Computed values

compound; symmetry; system; functional; remark; result
Fe3Pd(1 1 0) surface; Fm-3m; film 4.1 angstroms in thickness; GGA-PBEsol; -; "mean nearest-neighbour distance 2.424 Å; separation of the film's two opposite outermost atomic planes 2.238 Å; shortest interatomic distance d_min 2.391 Å"
NbTiSr2O6(1 0 0) surface; I4/m; film 8.5 angstroms in thickness; GGA-PBE; -; "mean nearest-neighbour distance 2.051 Å; separation of the film's two opposite outermost atomic planes 7.694 Å; shortest interatomic distance d_min 1.788 Å"
TiVTe4; P2/m; sheet, 1 layer; PBE+D3(BJ); -; "mean nearest-neighbour distance 2.720 Å; height difference Δz between the highest and lowest atoms 3.559 Å; lattice constant a 3.625 Å; unit cell dimension b 6.220 Å"
Al3CuLa; -; film, in (100) orientation,, thickness ~8 Å, Ni replacing the outermost Cu atoms; GGA-PBEsol; -; "mean nearest-neighbour distance 2.559 Å; height difference Δz between the highest and lowest atoms 6.654 Å; dNN between a substituted site and the rest of the film 2.358 Å"
Nb2AsP; Pc; (010) surface, 9.6 Å film; GGA-PBE; -; "mean nearest-neighbour distance 2.516 Å; separation of the film's two opposite outermost atomic planes 8.811 Å; shortest interatomic distance d_min 2.397 Å"
MgIn; P4/mmm; (110) surface, 9.1 Å film; GGA-PBEsol; -; "mean nearest-neighbour distance 3.147 Å; separation of the film's two opposite outermost atomic planes 6.999 Å; shortest interatomic distance d_min 3.147 Å"
AlP; -; film, in (110) orientation,, thickness ~10 Å, Sb replacing the outermost P atoms; GGA-PBEsol; -; "mean nearest-neighbour distance 2.389 Å; height difference Δz between the highest and lowest atoms 8.961 Å; dNN between a substituted site and the rest of the film 2.564 Å"
h-Al2Ti(1 0 0) surface; -; film 7.8 angstroms in thickness; GGA-PBEsol; -; "mean nearest-neighbour distance 2.733 Å; separation of the film's two opposite outermost atomic planes 6.047 Å; shortest interatomic distance d_min 2.709 Å"
CuNiCo(11-20) surface; P3m1; film 3.7 angstroms in thickness; GGA-PBEsol; -; "mean nearest-neighbour distance 2.332 Å; separation of the film's two opposite outermost atomic planes 2.438 Å; shortest interatomic distance d_min 2.169 Å"
WAs2(1 0 0) surface; C2/m; film 11.9 angstroms in thickness; GGA-PBEsol; -; "mean nearest-neighbour distance 2.552 Å; separation of the film's two opposite outermost atomic planes 10.29 Å; shortest interatomic distance d_min 2.491 Å"
AlSc2As3(0 0 1) surface; Immm; film 5.7 angstroms in thickness; GGA-PBE; -; "mean nearest-neighbour distance 2.663 Å; separation of the film's two opposite outermost atomic planes 3.894 Å; shortest interatomic distance d_min 2.595 Å"
WZnO4(0 0 1) surface; P2/c; film 5.0 angstroms in thickness; GGA-PBE; -; "mean nearest-neighbour distance 1.808 Å; separation of the film's two opposite outermost atomic planes 4.248 Å; shortest interatomic distance d_min 1.786 Å"
Al3Ni2Ti(10-10) surface; P-3m1; film 9.7 angstroms in thickness; GGA-PBE; -; "mean nearest-neighbour distance 2.469 Å; separation of the film's two opposite outermost atomic planes 8.843 Å; shortest interatomic distance d_min 2.365 Å"
WVGe2Si2(1 1 0) surface; P4/mmm; film 4.6 angstroms in thickness; r²SCAN; -; "mean nearest-neighbour distance 2.520 Å; separation of the film's two opposite outermost atomic planes 2.928 Å; shortest interatomic distance d_min 2.484 Å"
CoF3(10-10) surface; R-3c; film 5.9 angstroms in thickness; GGA-PBE; not the ground state; "mean nearest-neighbour distance 1.810 Å; separation of the film's two opposite outermost atomic planes 6.317 Å; shortest interatomic distance d_min 1.733 Å"
Al2SeS; Pmn21; (100) surface, 9.4 Å film; GGA-PBE; -; "mean nearest-neighbour distance 2.299 Å; separation of the film's two opposite outermost atomic planes 8.085 Å; shortest interatomic distance d_min 2.171 Å"
Al5P3As2(11-20) surface; R3m; film 5.9 angstroms in thickness; GGA-PBE; -; "mean nearest-neighbour distance 2.386 Å; separation of the film's two opposite outermost atomic planes 4.546 Å; shortest interatomic distance d_min 2.333 Å"
Pb5SSe2Te2(11-20) surface; R3m; film 6.6 angstroms in thickness; GGA-PBEsol; -; "mean nearest-neighbour distance 2.798 Å; separation of the film's two opposite outermost atomic planes 4.620 Å; shortest interatomic distance d_min 2.531 Å"
MnFe(1 0 1) surface; P4/mmm; film 4.0 angstroms in thickness; GGA-PBEsol; doubtful; "mean nearest-neighbour distance 2.281 Å; separation of the film's two opposite outermost atomic planes 1.829 Å; shortest interatomic distance d_min 2.273 Å"
Bi2AlGa(11-20) surface; P3m1; film 11.2 angstroms in thickness; GGA-PBEsol; -; "mean nearest-neighbour distance 2.724 Å; separation of the film's two opposite outermost atomic planes 9.459 Å; shortest interatomic distance d_min 2.698 Å"
AlGaN2(1 0 0) surface; Pmn2_1; film 4.8 angstroms in thickness; GGA-PBE; -; "mean nearest-neighbour distance 1.850 Å; separation of the film's two opposite outermost atomic planes 3.259 Å; shortest interatomic distance d_min 1.803 Å"
SnPbSSe(11-20) surface; R3m; film 4.3 angstroms in thickness; GGA-PBE; -; "mean nearest-neighbour distance 2.693 Å; separation of the film's two opposite outermost atomic planes 2.101 Å; shortest interatomic distance d_min 2.624 Å"
GaAuS2; R3m; 2D sheet, thickness of 2 layers; PBE+D3(BJ); -; "mean nearest-neighbour distance 2.364 Å; height difference Δz between the highest and lowest atoms 9.595 Å; mean layer spacing 6.261 Å"
AlGaNP(11-20) surface; P3m1; film 8.7 angstroms in thickness; GGA-PBEsol; -; "mean nearest-neighbour distance 2.033 Å; separation of the film's two opposite outermost atomic planes 8.242 Å; shortest interatomic distance d_min 1.802 Å"
GaInPAs(0 1 0) surface; Cm; film 4.1 angstroms in thickness; GGA-PBEsol; -; "mean nearest-neighbour distance 2.384 Å; separation of the film's two opposite outermost atomic planes 2.999 Å; shortest interatomic distance d_min 2.288 Å"
CoNiGeSi; Pmm2; (110) surface, 8.9 Å film; r²SCAN; -; "mean nearest-neighbour distance 2.321 Å; separation of the film's two opposite outermost atomic planes 6.857 Å; shortest interatomic distance d_min 2.223 Å"
MnP-type NiGe(1 0 0) surface; -; film 5.4 angstroms in thickness; GGA-PBE; -; "mean nearest-neighbour distance 2.360 Å; separation of the film's two opposite outermost atomic planes 4.865 Å; shortest interatomic distance d_min 2.319 Å"
ZrHfC2(10-10) surface; R-3m; film 3.8 angstroms in thickness; GGA-PBEsol; -; "mean nearest-neighbour distance 2.161 Å; separation of the film's two opposite outermost atomic planes 2.321 Å; shortest interatomic distance d_min 2.133 Å"
δ-Al3Ni2; P-3m1; (10-10) surface, 10.5 Å film; GGA-PBE; -; "mean nearest-neighbour distance 2.408 Å; separation of the film's two opposite outermost atomic planes 9.140 Å; shortest interatomic distance d_min 2.338 Å"
FeCoNi2; P4mm; (110) surface, 3.5 Å film; GGA-PBEsol; -; "mean nearest-neighbour distance 2.351 Å; separation of the film's two opposite outermost atomic planes 1.805 Å; shortest interatomic distance d_min 2.298 Å"
rock-salt ScN(0 0 1) surface; -; film 11.3 angstroms in thickness; GGA-PBE; -; "mean nearest-neighbour distance 2.204 Å; separation of the film's two opposite outermost atomic planes 8.918 Å; shortest interatomic distance d_min 2.182 Å"
NiPdGe2; -; film, in (100) orientation,, thickness t ≈ 9 Å (ordered-cell indices), Co substitution at the outermost Ni sites; GGA-PBEsol; -; "mean nearest-neighbour distance 2.356 Å; height difference Δz between the highest and lowest atoms 6.946 Å; dNN between a substituted site and the rest of the film 2.261 Å"